Q: What does GGA-PBEsol give for NiAs-type AlAs (P63/mmc) (remark: doubtful)?
A: The DOS near E<sub>F</sub> (about ±0.4 eV) is 0.222 states/eV per atom.

Task: estimate the rVV10 result for GaSF (P3m1, #156).
Answer: E<sub>form</sub> -1.54 eV/atom

Q: What does r²SCAN give for a neutral vacant scandium site (site 2 of 2) in ScAuOSe (P2<sub>1</sub>, #4) (32-atom simulation cell)?
A: The mean outward NN displacement Δr around the defect is 0.200 Å and the largest displacement of a host atom is 1.397 Å.

Task: estimate the r2SCAN+D3(BJ) result for InSbTe3 (P2/m).
Answer: DOS near E<sub>F</sub> (about ±0.4 eV) 0.335 states/eV per atom and mixing energy relative to In<sub>2</sub>Te<sub>3</sub> and Sb<sub>2</sub>Te<sub>3</sub> in the R-3m structure -3.158 meV atom⁻¹

Task: estimate the HSE result for Ti<sub>3</sub>Rh<sub>3</sub>Pt<sub>3</sub>CuPd<sub>2</sub> (P-1, #2).
Answer: DOS near E<sub>F</sub> (about ±0.4 eV) 0.388 states/eV per atom and mixing energy relative to TiRhPtPd and TiRhPtCu in the Pmmm structure -3.286 meV atom⁻¹

Task: estimate the r²SCAN result for Sc<sub>6</sub>IrAs<sub>2</sub> (10-10) (P-62m, #189) (slab thickness = 12.6 Å).
Answer: theoretical band gap 0.00 eV

Q: What does r²SCAN give for substitutional titanium on the cobalt site in L12 CoPt<sub>3</sub> (on 1 of 8 sublattice sites)?
A: The DOS near E<sub>F</sub> (about ±0.4 eV) is 0.776 states/eV per atom, the spin polarization near E<sub>F</sub> is -13.40 %, the cell spin magnetic moment is 19.97 μ_B and the maximum local spin moment is 2.258 μ_B.

Task: estimate the BEEF-vdW result for Sb2Si2O7 (C2/m).
Answer: hole effective mass (harmonic mean over directions) 1.071 m_0

Q: What does DFT-LDA give for substitutional tungsten on the niobium site in Ti<sub>2</sub>NbAl<sub>3</sub> (P-3m1, #164) (on 1 of 6 sublattice sites)?
A: The DOS near E<sub>F</sub> (about ±0.4 eV) is 0.664 states/eV per atom.

Task: estimate the r2SCAN+rVV10 result for RhMn<sub>3</sub>Se<sub>8</sub> (P-3m1, #164).
Answer: DOS near E<sub>F</sub> (about ±0.4 eV) 0.337 states/eV per atom, spin polarization near E<sub>F</sub> 33.90 %, G<sub>Hill</sub> 18.84 GPa, E<sub>Hill</sub> 49.46 GPa, c<sub>11</sub> 101.6 GPa and c<sub>12</sub> 39.93 GPa

Task: estimate the LAK result for substitutional tantalum on the tungsten site in Mg<sub>3</sub>WN<sub>4</sub> (Pmn2<sub>1</sub>, #31) (on 1 of 4 sublattice sites).
Answer: cell spin magnetic moment 1 μ_B and maximum local spin moment 0.170 μ_B

Q: What does HSE12s give for MnSn<sub>4</sub>Te<sub>5</sub> (110) (I4, #79) (slab thickness = 13.8 Å) (remark: not the ground state)?
A: The IP is 4.53 eV.

Task: estimate the BLYP result for MgZnAg<sub>4</sub>Si<sub>2</sub>S<sub>8</sub> (Amm2, #38) (remark: doubtful: it includes the strain energy of another functional's geometry).
Answer: mixing energy relative to MgAg<sub>2</sub>SiS<sub>4</sub> and ZnAg<sub>2</sub>SiS<sub>4</sub> in the I-42m structure 1.671 meV atom⁻¹

Task: estimate the optB86b-vdW result for Pu<sub>2</sub>Pt<sub>2</sub>In (P4/mbm, #127) (remark: not the ground state).
Answer: theoretical band gap 0.00 eV

Task: estimate the GGA-PBEsol result for Li<sub>5</sub>CuO<sub>4</sub> (100) (C2/m, #12) (slab thickness = 8.9 Å).
Answer: surface energy σ 1.49 J m-2

Task: estimate the r²SCAN result for Ti<sub>3</sub>Pd<sub>7</sub> (C2/m, #12).
Answer: unit-cell parameter a 14.16 Å, lattice constant b 3.919 Å, lattice constant c 5.512 Å, ρ<sub>calc</sub> 9.888 g/cm3, average nearest-neighbour interatomic distance 2.690 Å and angle β between the conventional lattice vectors a and c 102.6 deg